Calculated properties

TiCa4O5 (space group P1) / r2SCAN+U / enthalpy of formation: -3.12 eV atom⁻¹
SnZnSiO5 (space group P-1) / r2SCAN+rVV10 / enthalpy of formation: -2.22 eV atom⁻¹
Mn3V4LiK8H24 (space group Pm-3m) / r2SCAN+rVV10 / enthalpy of formation: -0.25 eV atom⁻¹
RuLiO3 (space group R-3) / r2SCAN / enthalpy of formation: -1.45 eV atom⁻¹
Cu4Ti3O8 (space group P2/m) / r2SCAN / enthalpy of formation: -2.09 eV atom⁻¹
MoAl3O6 (space group R3) / r2SCAN+U / enthalpy of formation: -2.96 eV atom⁻¹
HBO2 (space group Pna2_1) / r2SCAN+rVV10 / enthalpy of formation: -1.99 eV atom⁻¹; vs experiment: HBO2 (phase not stated): formation enthalpy -794.25 kJ/mol (298.15 K)
Sr5GeAs2 (space group P-1) / r2SCAN / enthalpy of formation: -1.08 eV atom⁻¹
MoAu2PtO6 (space group P2/c) / r2SCAN / enthalpy of formation: -0.97 eV atom⁻¹
MoMnRh6 (space group P-6m2) / r2SCAN+rVV10 / enthalpy of formation: -0.24 eV atom⁻¹
CoTaAs2 (space group P6_3/mmc) / r2SCAN / enthalpy of formation: -0.39 eV atom⁻¹
In2SiTe5 (space group Cmc2_1) / r2SCAN+rVV10 / enthalpy of formation: -0.27 eV atom⁻¹
V3KSi6O17 (space group Cc) / r2SCAN+U+rVV10 / enthalpy of formation: -2.85 eV atom⁻¹
ordered BaTa2Se1.5S2.5 (space group Pmc2_1) / r2SCAN+rVV10 / enthalpy of formation: -1.52 eV atom⁻¹
IrPdZn2S5 (space group Pm) / r2SCAN+rVV10 / enthalpy of formation: -0.63 eV atom⁻¹
NbMn2Si (space group Fm-3m) / r2SCAN / enthalpy of formation: -0.23 eV atom⁻¹
HfBa3Se5 (space group P4/mbm) / r2SCAN / enthalpy of formation: -2.08 eV atom⁻¹
WAl2O6 (space group Pbcn) / r2SCAN+U / enthalpy of formation: -2.81 eV atom⁻¹
ReFe3O8 (space group P1) / r2SCAN / enthalpy of formation: -1.49 eV atom⁻¹
Hg4Po3Te (space group P-43m) / r2SCAN+rVV10 / enthalpy of formation: -0.06 eV atom⁻¹
VNbO4F2 (space group P1) / r2SCAN+rVV10 / enthalpy of formation: -2.89 eV atom⁻¹
ZrTi3CrMn3Fe4 (space group Cm) / r2SCAN / enthalpy of formation: -0.15 eV atom⁻¹
GaScSb2 (space group R3m) / r2SCAN+rVV10 / enthalpy of formation: -0.61 eV atom⁻¹
MnAs (space group R-3m) / r2SCAN / enthalpy of formation: -0.43 eV atom⁻¹; vs experiment: MnAs (kaneite, P63/mmc): formation enthalpy -57.3 kJ/mol (single crystal, 298.15 K)